formula	symmetry	case	functional	remark	result
CdI2-type SiS2	P-3m1	Se substituting for S, 3.12% Se	GW (G0W0@r²SCAN)	-	computed maximum gap around the Fermi energy 2.440 eV; computed ε(lowest unoccupied) − ε(highest occupied) 2.440 eV
Hf₂Zr₂S₇Se	P3m1, #156	Br_S (site 1 of 7), site fraction 1/28	PET-OMat-S+D3(BJ) (machine-learned potential)	-	energy of substitution -0.12 eV
Cu₂GeS₃	Imm2, #44	Sb_S (next to 3 Cu and 1 Ge), site fraction 1/15	MS-PBEl	-	electronic DOS in a window of about ±0.4 eV centered on the Fermi energy 0.207 states/eV per atom
ScHfMn₄	F-43m, #216	Re_Mn, site fraction 1/16	TASK	doubtful	electronic DOS in a window of about ±0.4 eV centered on the Fermi energy 0.869 states/eV per atom; spin polarization around the Fermi energy -41.03 %; net spin magnetisation per cell 33.48 Bohr magnetons; highest spin moment of any atom 3.042 Bohr magnetons
SrBiSe₂F	P4/nmm, #129	2D sheet, 2L	vdW-DF-C09	-	E_vac − E_VBM 5.41 eV
MgHfZrAg	P4mm, #99	(110)-oriented surface, 8.9 Å slab	GGA-PBEsol	-	γ_surf 1.61 J/m2
Mg₃Ag₂Ga₉	C2/m, #12	Pb_Ag, site fraction 1/4	HSEsol	-	electronic DOS in a window of about ±0.4 eV centered on the Fermi energy 0.289 states/eV per atom
CdAl₄Sb₄S	R3m, #160	(11-20)-oriented surface, 6.5 Å slab	r²SCAN	-	γ_surf 0.62 J/m2